DFT results

pristine copper (100) substrate, surface Cu atom (bonded to 8 Cu, and to F of the adsorbate; 0.1 Å above the adsorbate-free surface's top heavy atom; one of 4 alike) beside reacted XeF2 (split into Xe (on Cu) and 2 × F (on Cu)), adsorbed at an areal density of 0.99/nm² | PBEsol ΔSCF on r2SCAN+rVV10 geometries (remark: its lab check passed, but had no case like this; other products may be lower) | core-level Cu 2p3/2 binding energy (from the Fermi level, calibrated to one measured line) 932.18 eV | core-level Cu 2p3/2 binding-energy shift (relative to the substrate's own line) -0.63 eV